DFT results

Task: estimate the SCAN result for neutral V_Ge in rhombohedral Co3GeNiSi3 [R3] (32-atom supercell, elemental reference states) (remark: doubtful: it includes the strain energy of another functional's geometry).
Answer: formation energy 0.95 eV

Q: What does SevenNet-l3i5+D3(BJ) (machine-learned potential) give for neutral Zr_Hf (site 1 of 2) in tetragonal ordered Hf0.75Zr0.25O2 [I-42m] (24-atom supercell, elemental reference states)?
A: The formation energy is 0.61 eV.

Q: What does MACE-MPA-0 (machine-learned potential) give for neutral V_N (site 1 of 2) in δ-molybdenum mononitride [P63mc] (32-atom host supercell, N-rich regime)?
A: The formation energy is 1.30 eV.

Q: What does GFN1-xTB (tight binding) give for a neutral Ru vacancy in hcp Ru [P63/mmc] (36-atom cell, from the pure elements)?
A: The formation energy is 0.82 eV.

Q: What does PBE give for neutral V_O (next to 1 Hf and 2 Zr) in orthorhombic ordered Hf0.5Zr0.5O2 [Cmmm] (24-atom supercell, elemental reference states)?
A: The formation energy is 6.84 eV.

Task: estimate the PBEsol result for neutral V_Cd in rhombohedral Al4Cd [R-3m] (35-atom host supercell, Cd-rich regime).
Answer: formation energy 0.05 eV

Q: What does r2SCAN give for neutral W_Te (site 5 of 6) in a sheet of Mo3Se2Te6W (24-atom supercell, elemental reference states) (remark: doubtful: it includes the strain energy of another functional's geometry)?
A: The formation energy is 4.23 eV.

Task: estimate the r2SCAN result for neutral V_Ti in monoclinic HfSi4TiZr2 [Pm] (32-atom supercell, elemental reference states).
Answer: formation energy 3.42 eV

Q: What does r2SCAN give for neutral V_Hf in rhombohedral CHfNTi [R3m] (64-atom supercell, elemental reference states) (remark: doubtful)?
A: The formation energy is 5.05 eV.

Q: What does PBEsol give for neutral Ru_Al in tetragonal Al4CuRu [P4/mmm] (24-atom supercell, elemental reference states)?
A: The formation energy is 0.82 eV.

Task: estimate the optB86b-vdW result for neutral V_Mg (site 3 of 8) in trigonal magnesium sulfide (MgS) [P3m1] (64-atom host supercell, Mg-rich regime) (remark: doubtful: it includes the strain energy of another functional's geometry).
Answer: formation energy 6.07 eV

Q: What does PBEsol give for a neutral Al vacancy in GaAlNAs [P3m1] (36-atom cell, from the pure elements)?
A: The formation energy is 0.67 eV.

Q: What does r2SCAN give for neutral V_O (site 6 of 8) in monoclinic Al3InMg2O8 [Cm] (56-atom supercell, elemental reference states)?
A: The formation energy is 5.67 eV.

Q: What does PET-MAD-S 1.6 (machine-learned potential) give for neutral V_Ti (site 3 of 3) in monoclinic ordered Hf0.5Ti0.5 [Cm] (36-atom host supercell, Hf-rich regime)?
A: The formation energy is 1.97 eV.

Task: estimate the rSCAN result for neutral V_Se (next to 3 Ti) in trigonal Se4SnTi [P-3m1] (24-atom supercell, elemental reference states) (remark: doubtful: it includes the strain energy of another functional's geometry).
Answer: formation energy 2.47 eV

Task: estimate the LDA result for neutral V_As (site 3 of 5) in trigonal As5GaIn5P [P3m1] (36-atom supercell, elemental reference states) (remark: doubtful: it includes the strain energy of another functional's geometry).
Answer: formation energy 2.61 eV

Q: What does revPBE give for neutral Ru_Hf in tetragonal HfRu2Si2Sr [P4mm] (24-atom supercell, elemental reference states) (remark: doubtful: it includes the strain energy of another functional's geometry)?
A: The formation energy is 1.99 eV.

Q: What does SevenNet-0 (machine-learned potential) give for neutral V_S (site 1 of 3) in a sheet of ordered GaSe0.625S0.375 (32-atom supercell, elemental reference states)?
A: The formation energy is 2.05 eV.

Q: What does PBE give for neutral V_C in hexagonal C2GeZnZr4 [P-6m2] (32-atom supercell, elemental reference states)?
A: The formation energy is 2.87 eV.

Q: What does PBE give for neutral Li_i in zincblende aluminum nitride (32-atom host supercell, Al-rich regime) (remark: doubtful: it includes the strain energy of another functional's geometry)?
A: The formation energy is 2.68 eV.

Task: estimate the r2SCAN result for neutral Si_Sn in cubic ordered Sn0.125Si0.875 [P-43m] (32-atom host supercell, Sn-rich regime) (remark: doubtful: it includes the strain energy of another functional's geometry).
Answer: formation energy -0.65 eV

Q: What does PET-OMat-S (machine-learned potential) give for neutral V_Se (site 3 of 3) in trigonal ordered MoS1.25Se0.75 [P3m1] (36-atom supercell, elemental reference states) (remark: doubtful: it includes the strain energy of another functional's geometry)?
A: The formation energy is 2.35 eV.

Task: estimate the PET-OMat-S (machine-learned potential) result for neutral Hf_Ti (site 1 of 2) in orthorhombic ordered Hf0.25Ti0.75O2 [Cmmm] (24-atom supercell, elemental reference states).
Answer: formation energy -1.43 eV

Task: estimate the MS2 result for neutral Ru_La in tetragonal LaP2Ru2 [I4/mmm] (25-atom supercell, elemental reference states) (remark: doubtful: it includes the strain energy of another functional's geometry).
Answer: formation energy 4.42 eV

Task: estimate the MACE-MPA-0 (machine-learned potential) result for neutral V_Al (next to 3 As and 1 Sb) in monoclinic Al3As2GaPSb [Pm] (32-atom supercell, elemental reference states).
Answer: formation energy 2.23 eV

Q: What does r²SCAN+D3(BJ) give for neutral V_Ga (site 5 of 5) in trigonal AlGa5N3P3 [P3m1] (48-atom supercell, elemental reference states) (remark: doubtful: it includes the strain energy of another functional's geometry)?
A: The formation energy is 4.60 eV.

Q: What does PBE give for neutral O_i in orthorhombic Ba2O3Pd [Immm] (30-atom supercell, elemental reference states)?
A: The formation energy is -0.10 eV.

Task: estimate the PBEsol result for neutral V_Se in a sheet of HfSSe (36-atom supercell, elemental reference states).
Answer: formation energy 2.91 eV

Q: What does MACE-MPA-0 (machine-learned potential) give for neutral V_Cd (site 4 of 5) in monoclinic ordered CdS0.2Te0.8 [Cm] (30-atom supercell, elemental reference states)?
A: The formation energy is 1.77 eV.

Task: estimate the PET-OMat-S (machine-learned potential) result for a neutral In vacancy in InGaAl2Sb4 [P3m1] (32-atom cell, from the pure elements).
Answer: formation energy 1.84 eV

Q: What does PBEsol give for a neutral Ta vacancy in rock-salt TaC [Fm-3m] (32-atom cell, C-rich)?
A: The formation energy is 3.19 eV.

Q: What does r²SCAN+D3(BJ)+SOC give for a neutral H interstitial in In2AlP2Sb [I4mm] (30-atom cell, from the pure elements) (remark: doubtful: it includes the strain energy of another functional's geometry)?
A: The formation energy is -0.24 eV.